Computed values

* NbMoIr2Co4 [Amm2]: SevenNet-0 (machine-learned potential) (remark: without LO-TO splitting) highest optical phonon frequency at Γ 212 cm-1
* ScHfIn₄ [F4̄3m]: PET-OMAD-S (machine-learned potential) (remark: without LO-TO splitting) highest optical phonon frequency at Γ 266 cm-1
* TaSi₄C₅ [P3m1]: GFN1-xTB (tight binding) (remark: without LO-TO splitting) highest optical phonon frequency at Γ 810 cm-1
* SrCrFeP₂ [I4̄m2]: HSE06 (remark: doubtful; without LO-TO splitting) highest optical phonon frequency at Γ 354 cm-1
* Cr₃Nb₇ [C2/m]: PBEsol (remark: without LO-TO splitting) highest optical phonon frequency at Γ 262 cm-1
* PtPdNi₅ [Imm2]: PET-OMat-S (machine-learned potential) (remark: without LO-TO splitting) highest optical phonon frequency at Γ 257 cm-1
* Bi4SSe3Te2 [R3m]: PET-OMAD-S+D3(BJ) (machine-learned potential) (remark: without LO-TO splitting) highest optical phonon frequency at Γ 225 cm-1
* AgAuNiIn [P3m1]: PBEsol (remark: without LO-TO splitting) highest optical phonon frequency at Γ 239 cm-1